According to r2SCAN+rVV10, an isolated W adatom on Al(111) under 1.5% biaxial compressive strain (remark: this method missed its lab check on metal adatoms; one such structure, met by chance) has an E_ad from the free atom, after surface incorporation or rearrangement of -7.187 eV.
According to rev-vdW-DF2, the reaction Ti(CH3CH(CH3)O)4* + H* → Ti(CH3CH(CH3)O)3* + CH3CH(CH3)OH* on Si-terminated C54-TiSi2(111) precovered with 13.2 H per nm² (1.82 nm² cell) (remark: this method missed its lab check on clean surfaces' barriers; the surface itself rearranges; the layer rearranges into a lower form than its reference; the layer has a lower arrangement that the search missed; the layer rearranges into a higher form than its reference, and a lower one may exist; the search may have missed a lower arrangement of the layer; may include a further rebuilding of the surface; the barrier may be too low, as DFT didn't follow the whole path) has an activation barrier with respect to the separately adsorbed reactants of 1.72 eV.
According to detailed balance with unit sticking on r2SCAN+rVV10//rev-vdW-DF2, AlCl adsorbed on Al/Ru-terminated RuAl(110) (remark: the same calculation in rev-vdW-DF2 missed its lab check on binding energies; the slab's lower magnetic state isn't used) has a base-10 logarithm of the desorption rate constant in s⁻¹ at 200 °C of -21.1, a base-10 logarithm of the desorption rate constant in s⁻¹ at 300 °C of -14.7 and a base-10 logarithm of the desorption rate constant in s⁻¹ at 400 °C of -10.2.
At the r2SCAN+rVV10 level, (Sr, Ge) co-doped layered hexagonal AlN with 12.5% Sr and 12.5% Ge on the cation sites, layers held flat (stress-free, one quasi-random Al36Sr6Ge6N48 cell) (remark: not checked against measurements) shows a lattice parameter a of 3.412 Å and a c lattice parameter of 4.353 Å.
According to DD-PBE0 on HSE06 geometries, a F–F defect pair (F_O–F_O) in rutile titanium dioxide (space group P42/mnm) (charge +1, spin 1/2, about C1 symmetry, nucleus: O with 3 Ti at 1.86 to 2.02 Å, 2.02 Å from the atom with the most spin) (remark: this charge is never the stable one) has an isotropic ¹⁷O hyperfine constant A_iso of 5.46 MHz, an anisotropic ¹⁷O hyperfine coupling constant b (A∥ = a + 2b) of -2.42 MHz and a Voronoi atomic spin population ρ of 0.012 electrons.
At the r²SCAN level, an Ag interstitial defect (Ag_i) in tetragonal germanium dioxide (in the lowest form on its migration path) (remark: a rival form or path lies close; not checked against measurements) shows a V_rel (q = +1, E_F = VBM) of 21.2 Å^3 and a relaxation volume at charge +1, Fermi level at the bottom of the conduction band of 29.4 Å^3.
At the harmonic transition-state theory on rev-vdW-DF2 level, HCOOH(ads) → HCO(ads) + OH(ads) on O-covered Ru(0001), initial O coverage 9.8 atoms nm⁻² (1.02 nm² cell) (remark: this method missed its lab check on clean surfaces' barriers; the barrier may be too high, as the path starts above the reactants' lowest state; the layer rearranges into a higher form than its reference, and a lower one may exist; any barrier to entering the layer is left out) shows a common logarithm of the reaction probability per surface collision from the gas phase at 300 °C, layer blocking not included of -4.3.
At the LAK on r2SCAN geometries level, an In atom (bonded to 6 O; 3.93 Å from the defect) at an O vacancy with one H 2.3 Å away (charge -1; as H on metal; the missing O was bonded to 1 In and 3 Zn; the metals nearest to the vacant site are In at 1.5 Å, Zn at 1.7 Å, Zn at 1.9 Å, Zn at 2.4 Å and Zn at 3.4 Å) in amorphous In-Zn oxide (In:Zn = 1:1) (remark: such values missed their lab check, which had only other elements; a learned potential made the glass; it may ionize in a larger cell; metals trap two of the electrons, and in HSE06 such forms are almost never as stable as charge +1) shows a ¹¹⁵In nuclear quadrupole coupling constant (C_Q) of 103 MHz.
At the GGA-PBEsol level, an ordered alloy with Nb on 1 of 8 Ti sites in TiN (space group Fm-3m) (neutral Ti7NbN8 cell of symmetry Fm-3m, in tension along [100], other stresses relaxed) (remark: not checked against measurements; earlier instabilities weren't tested; the pure host has one before its peak) shows an ideal tensile strength (first maximum of the true stress) of 35.3 GPa and an engineering strain corresponding to the ideal tensile strength of 12.5 %.
According to DD-r2SCAN, a Ge–Ge defect pair (Ge_Al–Ge_Al) in corundum (alumina) (in its lowest form at each charge) (remark: the pair may not be bound; not checked against measurements) has a V_rel (q = +2, E_F = VBM) of 3.4 Å^3, a relaxation volume at charge +2, Fermi level at the bottom of the conduction band of 19.5 Å^3, a ∂E^f/∂ε_biax, (001) plane, tensile ε > 0, q = +2, E_F = VBM of 72 meV/%, a rate of change of the formation energy with uniaxial-stress tensile strain along [100], q = +2, Fermi energy at the valence band edge, lowest value over orientations of 25 meV/% and a max. dE_f/dε over orientations (uniaxial stress ∥ [100], tensile ε > 0, q = +2, E_F = E_VBM) of 26 meV/%.
According to r²SCAN, a Zn atom (bonded to 4 O; 3.88 Å from the defect) at an O vacancy (charge 0; the missing O was bonded to 2 Ga and 2 Zn; nearest metals Ga at 1.5 Å, Zn at 1.6 Å, Zn at 2.3 Å, Ga at 2.7 Å and Ga at 3.5 Å) in amorphous In-Ga-Zn oxide (In:Ga:Zn = 1:3:6) (remark: not checked against measurements; a learned potential made the glass; with the core hole its sign may differ) has a Zn 1s binding energy shift in the initial-state approximation, relative to the Zn mean in the pristine film of 0.14 eV and an initial-state contribution to the Zn 1s binding energy shift, referenced to the same atom with no defect present of -0.08 eV.
At the r2SCAN+rVV10 level, the band of the Hf-O stretch of OH bonded to Hf (3 modes per cell) on hydroxylated monoclinic HfO2(-111), with 2.3 terminal OH and 2.3 bridging OH per nm² (1.3 nm² cell) (remark: such values missed their lab check in r2SCAN+rVV10) shows a ν̃_harm of the band's lowest-wavenumber component of 535 1/cm and a max. harmonic freq. in the band of 542 1/cm.
At the rev-vdW-DF2 level, the reaction Rh(CH2CHCHCH2)(Cp)* + O* → Rh(CH2CHCHCH2)* + cyclo[CH(O)CHCHCHCH]* on Rh(211) (remark: this method missed its lab check; the path may rise further; a much lower path may exist; only an estimate, as no saddle converged) shows an activation barrier with respect to the separately adsorbed reactants of 2.82 eV.
According to r2SCAN + Boltzmann transport, Ca1 In4 Ni1 (space group Cmcm) (remark: this method missed its lab check) has a ρ_a(373 K), phonon-limited of 12.2 μΩ-cm, a ρ_ph along the b axis at 373 K of 26.7 μΩ-cm, a phonon-limited electrical resistivity along c at 373 K of 19.5 μΩ-cm and a phonon-limited electrical resistivity at 373 K, averaged over directions of 17.6 μΩ-cm.
According to transition-state theory on r2SCAN+rVV10, an isolated Ta adatom on Cu(100) under 3% biaxial compressive strain (remark: not checked against measurements; functionals disagree on its spin; the prefactor is assumed, and may be tenfold off) has an adatom-surface atom exchange rate per path at 25 °C of 4.6 s⁻¹, an adatom-surface atom exchange rate per path at 100 °C of 1100 s⁻¹, an adatom-surface atom exchange rate per path at 250 °C of 530000 s⁻¹ and an adatom-surface atom exchange rate per path at 400 °C of 1.6e+07 s⁻¹.
At the DD-r2SCAN level, Mn on Ga's site next to O on N's site in wurtzite GaN (space group P63mc) (in its lowest form at each charge) (remark: the pair may not be bound; not checked against measurements) shows a V_rel (q = +2, E_F = VBM) of 1.6 Å^3, a relaxation volume at charge +2, Fermi level at the bottom of the conduction band of 13.7 Å^3, a ∂E^f/∂ε_biax, (001) plane, tensile ε > 0, q = +2, E_F = VBM of -129 meV/%, a rate of change of the formation energy with uniaxial-stress tensile strain along [100], q = +2, Fermi energy at the valence band edge, lowest value over orientations of -63 meV/% and a max. dE_f/dε over orientations (uniaxial stress ∥ [100], tensile ε > 0, q = +2, E_F = E_VBM) of -5 meV/%.
According to r²SCAN, Al-for-Si substitution at the Σ9 (221)[1-10] STGB of fluorite-structured CoSi2 (2.36 solute atoms per nm²) has a d_min(Al-Co) of 2.42 Å, a d_min(Al-Si) of 2.65 Å, a Bader charge of the Al solute of 2.09 e and an expansion normal to the boundary relative to the clean boundary of 0.06 Å.
At the r²SCAN level, a Ga atom (bonded to 5 O; to 4 O without the defect; 3.46 Å from the defect) at an O vacancy holding two H (charge 0; as two H on metals; the missing O was bonded to 1 In, 1 Ga and 1 Zn; nearest metals Ga at 1.7 Å, Zn at 2.1 Å, In at 2.3 Å, Ga at 3.3 Å and Ga at 3.7 Å) in amorphous In-Ga-Zn oxide (In:Ga:Zn = 1:4:1) (remark: not checked against measurements; a learned potential made the glass; with the core hole its sign may differ) shows a Ga 1s binding energy shift in the initial-state approximation, relative to the Ga mean in the pristine film of 0.19 eV and an initial-state contribution to the Ga 1s binding energy shift, referenced to the same atom with no defect present of -0.05 eV.
At the r²SCAN level, Sc migration by the vacancy mechanism in NbSi2 (space group P6222) (on Nb's site, paired with a vacancy of Nb) (remark: this method missed its lab check; an upper bound) shows an extrinsic diffusion activation energy (fixed vacancy concentration) of 4.61 eV.
According to r2SCAN molecular dynamics, the recoil ejection of O from the surface of fluorinated bixbyite In2O3(111), with 10.1 F per nm² (kick along the outward normal to the O atom, which has 4 O-In bonds to the surface and lies 2.36 Å below the highest atom, 1.78 nm² cell at 0 K, one trajectory after a recoil of 8.522 eV) has a mag. moment on the O (atomic spheres, 66.39 fs) of 1.49 μ_B and a mag. moment on the O (atomic spheres, 84.39 fs) of 1.55 μ_B.
According to RPBE on rescaled r2SCAN geometries, a free-standing (100) nanofilm (thickness 1.8 nm) of hafnium nitride (space group Fm-3m) (8 atomic layers) (remark: not checked against measurements) has a formation energy per atom relative to the parent bulk crystal at 0 K of 0.101 eV/atom and an effective surface energy γ_eff at 0 K (excess energy per nominal area) of 1.25 J/m2.
At the transition-state theory on RPBE with PBEsol's prefactor level, a single Co adatom on Mn-substituted Ta(110) (Mn in 1/4 of the top layer) (remark: not checked against measurements; a lower route may have been missed; a lower site may have been missed; the adatom is partly embedded, or the surface buckles under it; functionals disagree on its spin; the clean slab's structure differs between functionals; the added element's arrangement is assumed) shows a rate constant k_hop(25 °C) per path, easiest direction of 2.4 s⁻¹, a rate constant k_hop(100 °C) per path, easiest direction of 720 s⁻¹, a rate constant k_hop(250 °C) per path, easiest direction of 490000 s⁻¹ and a rate constant k_hop(400 °C) per path, easiest direction of 1.8e+07 s⁻¹.
At the PBEsol at r2SCAN's lattice level, a Ca–Si defect pair (Ca_Zr–Si_Zr) in monoclinic zirconia (space group P21/c) (charge -2, C1 symmetry, local vibrational mode: the 3rd highest of 3) (remark: its lab check passed, but had no case like this; may lie within the host's longitudinal optical band) shows a harmonic frequency ω of 798 1/cm.
According to GGA-PBEsol, Pca2₁ Hf0.5Zr0.5O2 with 6.25% Y on cation sites and 3.12% H on anion sites (stress-free, one quasi-random Hf15Zr15Y2O62H2 cell, single domain, axis 1 the long one and 3 along the polarization as counted from fluorite) (remark: not checked against measurements) has a C11 of 363 GPa, a C22 of 375 GPa, a C33 of 367 GPa, a C23 of 127 GPa, a C13 of 114 GPa and a C12 of 145 GPa.